First-principles data

Task: estimate the r2SCAN with hybrid band edges result for amorphous SrTiO3 on AlGaAs2 (remark: a learned potential made the glass; this method failed its lab check).
Answer: electron barrier 1.017 eV and hole barrier 2.995 eV

Task: estimate the r2SCAN+rVV10 result for the hexagonal BN(0001)/BaSiO3(001) interface.
Answer: work of separation 0.50 J/m², shortest distance across 1.54 Å and interface dipole 0.98 eV

Q: What does r2SCAN with HSE06 band edges give for the Cr3Si/Si(111) interface, with Se segregated at the interface (remark: this method failed its lab check)?
A: The electron barrier is 0.65 eV and the hole barrier is 0.47 eV.

Q: What does r2SCAN give for the PtIn2/ZnTe(110) interface?
A: The interface energy is 0.96 J/m².

Task: estimate the r2SCAN+rVV10 result for the LaOCl(001)/Au(100) interface (remark: an idealized interface; this method failed its lab check).
Answer: inverse interface capacitance with relaxed ions 2.1 m²/F and added equivalent oxide thickness with relaxed ions 0.7 Å

Task: estimate the r2SCAN+rVV10 result for P42/mnm TiO2(101) on P42/mnm IrO2(101) (remark: an idealized interface; this method failed its lab check).
Answer: inverse interface capacitance with frozen ions 0.7 m²/F and added equivalent oxide thickness with frozen ions 0.2 Å

Q: What does r2SCAN with HSE06 band edges give for Yb3Si5 on AlP(110) (remark: this method failed a lab check: a barrier's change between two contacts on one III–V crystal; this method failed a lab check: a barrier's change between two nitrides or other such compounds on Si or Ge)?
A: The electron barrier is 0.41 eV and the hole barrier is 1.85 eV.

Q: What does a dielectric-dependent hybrid with spin–orbit coupling give for β-(AlxGa1−x)2O3 (x = 0.25)/β-AlGaO3 (substrate: β-Ga2O3(−201))?
A: The electron barrier from the first layer into the second is 0.492 eV, the calculated first layer's gap is 5.409 eV and the calculated second layer's gap is 6.054 eV.

Task: estimate the HSE06 with r2SCAN's spin-orbit shift result for PtTe2 on MoSe2.
Answer: calculated lower sheet's gap 1.795 eV and calculated upper sheet's gap 0.646 eV

Task: estimate the r2SCAN result for a-Ti0.7Nb0.3O2.15/GaAs (remark: a learned potential made the glass; this method failed its lab check).
Answer: insulator density 3.270 g/cm³ and insulator's optical permittivity 4.097

Q: What does HSE06 give for Al substituting for Si at the WSi2(110)/Si(111) interface (1.95×10¹⁴ per cm²) (remark: the contact is strongly strained; an idealized interface; the same calculation in r2SCAN failed its lab check)?
A: The segregation energy (from the interior of Si) is -1.45 eV, the segregation energy (from the interior of WSi2) is -0.42 eV and the partition energy (inside WSi2 less inside Si) is -1.04 eV.

Task: estimate the HSE06 with spin–orbit coupling result for InxGa1−xAs (x = 0.3125)/GaAs (substrate: GaAs(001)).
Answer: electron barrier from the first layer into the second 0.288 eV, hole barrier from the first layer into the second 0.138 eV, calculated first layer's gap 0.878 eV and calculated second layer's gap 1.304 eV

Task: estimate the r2SCAN+rVV10 result for the Pt2Te3(0001)/SnSe2(0001) interface.
Answer: shortest distance across 3.73 Å and interface dipole -1.04 eV

Q: What does r2SCAN+rVV10 with HSE06 band edges give for MoO3(100) grown on c-BN(110)?
A: The valence offset (film less substrate) is -1.77 eV and the conduction offset (film less substrate) is -4.36 eV.

Q: What does r2SCAN+rVV10 give for the Si-terminated caesium chloride-structured RuSi(111)–Ag(111) interface?
A: The work of separation is 2.15 J/m², the work of adhesion (at most twice the metal's surface energy) is 2.15 J/m², the contact angle is 42 degrees and the spacing is 2.04 Å.

Q: What does r2SCAN+rVV10 with HSE06 band edges give for the ScAl3(110)/CdSnP2(110) contact (remark: this method failed a lab check: a barrier's change between two metals on one substrate)?
A: The electron barrier is 0.20 eV and the hole barrier is 1.00 eV.